First-principles data

Task: estimate the LC-ωPBE-D3(BJ)/SMD//B3LYP-D4 with no outer waters result for the aqueous conversion of [Cu(C2H8N2)2(H2O)2]²⁺ (octahedral, doublet, ligand bound by 4 amine N) to [Cu(C2H8N2)2]²⁺ (square planar, doublet, ligand bound by 4 amine N) (balanced by liquid water; ligand, in any protonation state: ethylenediamine) (remark: not checked against measurements).
Answer: standard Gibbs energy change at 25 °C -2.5 kJ/mol

Q: What does LC-ωPBE-D3(BJ)/SMD//B3LYP-D4 with no outer waters give for the aqueous conversion of [Cu(C6H5O7)(H2O)]²⁻ (roughly tetrahedral, singlet, ligand bound by 1 alcohol OH and 2 carboxyl O, protonated at coordinated alcohol O) to [Cu(C6H5O7)(H2O)]²⁻ (T-shaped, singlet, ligand bound by 1 alcohol OH and 1 carboxyl O, protonated at coordinated alcohol O) (ligand, in any protonation state: citrate) (remark: not checked against measurements)?
A: The standard Gibbs energy change at 25 °C is 8.2 kJ/mol.

Q: What does LC-ωPBE-D3(BJ)/SMD//B3LYP-D4 with no outer waters give for the aqueous conversion of [Pb(C2H4NO2)(H2O)3]⁺ (roughly square pyramidal, singlet, ligand bound by 1 amine N and 1 carboxyl O) to [Pb(C2H4NO2)(H2O)2]⁺ (seesaw, singlet, ligand bound by 1 amine N and 1 carboxyl O) (balanced by liquid water; ligand, in any protonation state: glycinate) (remark: not checked against measurements)?
A: The standard Gibbs energy change at 25 °C is -10.1 kJ/mol.

Q: What does PBE0-D3(BJ)/SMD//B3LYP-D4 with no outer waters give for the aqueous conversion of [Hf(C6H4O2)(OH)2(H2O)2] (distorted octahedral, singlet, ligand bound by 2 phenolic O) to [Hf(C6H5O2)(OH)3(H2O)2] (octahedral, singlet, ligand bound by 1 phenolic O, protonated at phenolic O) (balanced by liquid water; ligand, in any protonation state: catecholate) (remark: not checked against measurements)?
A: The standard Gibbs energy change at 25 °C is 13.7 kJ/mol.

Q: What does PBE0-D3(BJ)/SMD//B3LYP-D4 with no outer waters give for the aqueous conversion of [NbO(O2)2(H2O)2]⁻ (roughly pentagonal bipyramidal, singlet, ligand bound by 4 O) to [Nb(O2)2(OH)2]⁻ (pentagonal pyramidal, singlet, ligand bound by 4 O) (balanced by liquid water; ligand, in any protonation state: peroxide) (remark: not checked against measurements)?
A: The standard Gibbs energy change at 25 °C is -15.6 kJ/mol.

Task: estimate the r2SCAN-D4/SMD//B3LYP-D4 with no outer waters result for the aqueous conversion of [Bi(C2H3O2)(H2O)6]²⁺ (dodecahedral, singlet, ligand bound by 2 carboxyl O) to [Bi(C2H3O2)(H2O)5]²⁺ (capped trigonal prismatic, singlet, ligand bound by 2 carboxyl O) (balanced by liquid water; ligand, in any protonation state: acetate) (remark: not checked against measurements).
Answer: standard Gibbs energy change at 25 °C 3.6 kJ/mol

Q: What does ωB97M-V/SMD//B3LYP-D4 with no outer waters give for the aqueous conversion of [Ta(C2O4)(OH)4]⁻ (distorted octahedral, singlet, ligand bound by 2 carboxyl O) to [TaO(C2O4)(OH)2(H2O)]⁻ (octahedral, singlet, ligand bound by 2 carboxyl O) (balanced by liquid water; ligand, in any protonation state: oxalate) (remark: not checked against measurements)?
A: The standard Gibbs energy change at 25 °C is 3.6 kJ/mol.

Q: What does PBE0-D3(BJ)/SMD//B3LYP-D4 with no outer waters give for the aqueous conversion of [Zr(C2H2O3)(OH)2(H2O)3] (distorted pentagonal bipyramidal, singlet, ligand bound by 1 alcohol O and 1 carboxyl O) to [Zr(C2H3O3)(OH)3(H2O)] (octahedral, singlet, ligand bound by 1 alcohol OH and 1 carboxyl O, protonated at coordinated alcohol O) (balanced by liquid water; ligand, in any protonation state: glycolate) (remark: not checked against measurements)?
A: The standard Gibbs energy change at 25 °C is -15.4 kJ/mol.

Task: estimate the r2SCAN-D4/SMD//B3LYP-D4 with no outer waters result for the aqueous conversion of [Cu(C2H3N3)(H2O)5]²⁺ (octahedral, doublet, ligand bound by 1 ring N, protonated at ring N) to [Cu(C2H3N3)(H2O)3]²⁺ (square planar, doublet, ligand bound by 1 ring N, protonated at ring N) (balanced by liquid water; ligand, in any protonation state: 1,2,4-triazole) (remark: not checked against measurements).
Answer: standard Gibbs energy change at 25 °C 25.5 kJ/mol

Task: estimate the ωB97M-V/SMD//B3LYP-D4 with 12 explicit outer waters and a learned potential's vibrations result for the aqueous conversion of [Zr(C3H4O3)(OH)2(H2O)3] (capped trigonal prismatic, singlet, ligand bound by 1 alcohol O and 1 carboxyl O) to [Zr(C3H5O3)(OH)3(H2O)2] (capped trigonal prismatic, singlet, ligand bound by 1 alcohol OH and 1 carboxyl O, protonated at coordinated alcohol O) (balanced by liquid water; ligand, in any protonation state: L-lactate) (remark: not checked against measurements; unsure by about 10 kJ/mol).
Answer: standard Gibbs energy change at 25 °C 30.0 kJ/mol

Task: estimate the r2SCAN-D4/SMD//B3LYP-D4 with no outer waters result for the aqueous conversion of [Zn(NO2)(H2O)4]⁺ (distorted octahedral, singlet, ligand bound by 2 O) to [Zn(NO2)(H2O)3]⁺ (trigonal bipyramidal, singlet, ligand bound by 2 O) (balanced by liquid water; ligand, in any protonation state: nitrite) (remark: not checked against measurements).
Answer: standard Gibbs energy change at 25 °C 14.1 kJ/mol

Task: estimate the LC-ωPBE-D3(BJ)/SMD//B3LYP-D4 with no outer waters result for the aqueous conversion of [Ba(C2H3O2)(H2O)7]⁺ (distorted dodecahedral, singlet, ligand bound by 1 carboxyl O) to [Ba(C2H3O2)(H2O)8]⁺ (capped square antiprismatic, singlet, ligand bound by 1 carboxyl O) (balanced by liquid water; ligand, in any protonation state: acetate) (remark: not checked against measurements).
Answer: standard Gibbs energy change at 25 °C 14.6 kJ/mol

Q: What does r2SCAN-D4/SMD//B3LYP-D4 with no outer waters give for the aqueous conversion of [VO(OH)2(H2O)2] (trigonal bipyramidal, doublet) to [V(OH)4] (tetrahedral, doublet) (any H2O consumed or released counted as liquid water) (remark: not checked against measurements)?
A: The standard Gibbs energy change at 25 °C is 12.7 kJ/mol.

Task: estimate the r2SCAN-D4/SMD//B3LYP-D4 with no outer waters result for the aqueous conversion of [Cu(OH)3(H2O)]⁻ (square planar, doublet) to [Cu(OH)3]⁻ (T-shaped, doublet) (any H2O consumed or released counted as liquid water) (remark: not checked against measurements).
Answer: standard Gibbs energy change at 25 °C 3.6 kJ/mol

Task: estimate the PBE0-D3(BJ)/SMD//B3LYP-D4 with no outer waters result for the aqueous conversion of [Cu(C4H4O4)(H2O)5] (octahedral, doublet, ligand bound by 1 carboxyl O) to [Cu(C4H4O4)(H2O)3] (square pyramidal, doublet, ligand bound by 2 carboxyl O) (balanced by liquid water; ligand, in any protonation state: succinate) (remark: not checked against measurements).
Answer: standard Gibbs energy change at 25 °C 1.3 kJ/mol

Task: estimate the ωB97M-V/SMD//B3LYP-D4 with no outer waters result for the aqueous conversion of [LaCl(H2O)7]²⁺ (square antiprismatic, singlet) to [LaCl(H2O)6]²⁺ (capped octahedral, singlet) (any H2O consumed or released counted as liquid water) (remark: not checked against measurements).
Answer: standard Gibbs energy change at 25 °C 8.4 kJ/mol

Q: What does PBE0-D3(BJ)/SMD//B3LYP-D4 with no outer waters give for the aqueous conversion of [RuF3(OH)(H2O)2]⁻ (octahedral, doublet) to [RuF3(OH)]⁻ (square planar, quartet) (any H2O consumed or released counted as liquid water) (remark: not checked against measurements)?
A: The standard Gibbs energy change at 25 °C is -11.4 kJ/mol.

Task: estimate the r2SCAN-D4/SMD//B3LYP-D4 with no outer waters result for the aqueous conversion of [Ga(H2NSO3)(H2O)5]²⁺ (octahedral, singlet, ligand bound by 1 sulfuryl O) to [Ga(H2NSO3)(H2O)5]²⁺ (octahedral, singlet, ligand bound by 1 amide N) (ligand, in any protonation state: sulfamate) (remark: not checked against measurements).
Answer: standard Gibbs energy change at 25 °C 4.6 kJ/mol

Q: What does r2SCAN-D4/SMD//B3LYP-D4 with no outer waters give for the aqueous conversion of [Co(H3SiO4)(H2O)5]²⁺ (octahedral, singlet, ligand bound by 1 O, protonated at O ×3) to [Co(H3SiO4)(H2O)5]²⁺ (octahedral, quintet, ligand bound by 1 O, protonated at O ×3) (ligand, in any protonation state: silicate) (remark: not checked against measurements)?
A: The standard Gibbs energy change at 25 °C is -0.1 kJ/mol.

Q: What does LC-ωPBE-D3(BJ)/SMD//B3LYP-D4 with no outer waters give for the aqueous conversion of [VCl(OH)2(H2O)3] (octahedral, triplet) to [VCl(OH)2(H2O)2] (trigonal bipyramidal, triplet) (any H2O consumed or released counted as liquid water) (remark: not checked against measurements)?
A: The standard Gibbs energy change at 25 °C is 2.6 kJ/mol.

Task: estimate the PBE0-D3(BJ)/SMD//B3LYP-D4 with no outer waters result for the aqueous conversion of [CoF5(H2O)]²⁻ (octahedral, singlet) to [CoF5]²⁻ (trigonal bipyramidal, quintet) (balanced by liquid water) (remark: not checked against measurements; a species may have a lower form).
Answer: standard Gibbs energy change at 25 °C -65.8 kJ/mol

Q: What does PBE0-D3(BJ)/SMD//B3LYP-D4 with no outer waters give for the aqueous conversion of [VO(H3SiO4)(OH)(H2O)3]⁺ (distorted octahedral, singlet, ligand bound by 1 O, protonated at O ×3) to [VO(H3SiO4)(OH)(H2O)2]⁺ (square pyramidal, singlet, ligand bound by 1 O, protonated at O ×3) (balanced by liquid water; ligand, in any protonation state: silicate) (remark: not checked against measurements)?
A: The standard Gibbs energy change at 25 °C is 6.5 kJ/mol.

Q: What does PBE0-D3(BJ)/SMD//B3LYP-D4 with no outer waters give for the aqueous conversion of [In(C2O4)3]³⁻ (distorted octahedral, singlet, ligand bound by 6 carboxyl O) to [In(C2O4)3(H2O)]³⁻ (capped trigonal prismatic, singlet, ligand bound by 6 carboxyl O) (balanced by liquid water; ligand, in any protonation state: oxalate) (remark: not checked against measurements)?
A: The standard Gibbs energy change at 25 °C is 26.9 kJ/mol.

Task: estimate the PBE0-D3(BJ)/SMD//B3LYP-D4 with no outer waters result for the aqueous conversion of [NbO(H3SiO4)(OH)2(H2O)2] (distorted octahedral, singlet, ligand bound by 1 O, protonated at O ×3) to [NbO(H3SiO4)(OH)2(H2O)] (trigonal bipyramidal, singlet, ligand bound by 1 O, protonated at O ×3) (balanced by liquid water; ligand, in any protonation state: silicate) (remark: not checked against measurements).
Answer: standard Gibbs energy change at 25 °C 1.1 kJ/mol

Q: What does r2SCAN-D4/SMD//B3LYP-D4 with no outer waters give for the aqueous conversion of [Ru(C6H15NO3)(H2O)3]³⁺ (octahedral, doublet, ligand bound by 2 alcohol OH and 1 amine N, protonated at alcohol O and coordinated alcohol O ×2) to [Ru(C6H15NO3)(H2O)4]³⁺ (octahedral, doublet, ligand bound by 1 alcohol OH and 1 amine N, protonated at alcohol O ×2 and coordinated alcohol O) (balanced by liquid water; ligand, in any protonation state: triethanolamine) (remark: not checked against measurements)?
A: The standard Gibbs energy change at 25 °C is 21.8 kJ/mol.

Task: estimate the PBE0-D3(BJ)/SMD//B3LYP-D4 with no outer waters result for the aqueous conversion of [MoOF4(H2O)]⁻ (distorted octahedral, doublet) to [MoOF4]⁻ (square pyramidal, doublet) (any H2O consumed or released counted as liquid water) (remark: not checked against measurements).
Answer: standard Gibbs energy change at 25 °C -1.9 kJ/mol

Task: estimate the ωB97M-V/SMD//B3LYP-D4 with no outer waters result for the aqueous conversion of [Zn(C4H5NO4)(H2O)3] (octahedral, singlet, ligand bound by 1 amine N and 2 carboxyl O) to [Zn(C4H5NO4)(H2O)4] (octahedral, singlet, ligand bound by 1 amine N and 1 carboxyl O) (balanced by liquid water; ligand, in any protonation state: iminodiacetate) (remark: not checked against measurements).
Answer: standard Gibbs energy change at 25 °C 34.2 kJ/mol

Q: What does r2SCAN-D4/SMD//B3LYP-D4 with no outer waters give for the aqueous conversion of [Cu(C5H7NO4)(H2O)]⁻ (distorted T-shaped, singlet, ligand bound by 1 amine N and 1 carboxyl O) to [Cu(C5H7NO4)(H2O)3]⁻ (tetrahedral, singlet, ligand bound by 1 amine N) (balanced by liquid water; ligand, in any protonation state: L-glutamate) (remark: not checked against measurements)?
A: The standard Gibbs energy change at 25 °C is 20.3 kJ/mol.

Q: What does LC-ωPBE-D3(BJ)/SMD//B3LYP-D4 with no outer waters give for the aqueous conversion of [MoF5(H2O)] (octahedral, doublet) to [MoF5(H2O)2] (capped trigonal prismatic, doublet) (any H2O consumed or released counted as liquid water) (remark: not checked against measurements)?
A: The standard Gibbs energy change at 25 °C is 37.1 kJ/mol.

Q: What does PBE0-D3(BJ)/SMD//B3LYP-D4 with no outer waters give for the aqueous conversion of [Mn(C6H5O7)(H2O)4]⁻ (octahedral, sextet, ligand bound by 2 carboxyl O, protonated at alcohol O) to [Mn(C6H5O7)(H2O)3]⁻ (octahedral, sextet, ligand bound by 1 alcohol OH and 2 carboxyl O, protonated at coordinated alcohol O) (balanced by liquid water; ligand, in any protonation state: citrate) (remark: not checked against measurements)?
A: The standard Gibbs energy change at 25 °C is -23.6 kJ/mol.

Q: What does r2SCAN-D4/SMD//B3LYP-D4 with no outer waters give for the aqueous conversion of [VO(H2O2)(O2)(H2O)3]⁺ (distorted pentagonal bipyramidal, singlet, ligand bound by 2 O and 1 OH, protonated at O and coordinated O) to [VO(H2O2)(O2)(H2O)2]⁺ (pentagonal pyramidal, singlet, ligand bound by 2 O and 1 OH, protonated at O and coordinated O) (balanced by liquid water; ligand, in any protonation state: peroxide) (remark: not checked against measurements)?
A: The standard Gibbs energy change at 25 °C is 11.4 kJ/mol.

Q: What does ωB97M-V/SMD//B3LYP-D4 with 12 explicit outer waters and a learned potential's vibrations give for the aqueous conversion of [Sr(C2H3O2)(H2O)8]⁺ (capped square antiprismatic, singlet, ligand bound by 1 carboxyl O) to [Sr(C2H3O2)(H2O)6]⁺ (dodecahedral, singlet, ligand bound by 2 carboxyl O) (balanced by liquid water; ligand, in any protonation state: acetate) (remark: not checked against measurements; unsure by about 10 kJ/mol)?
A: The standard Gibbs energy change at 25 °C is 16.0 kJ/mol.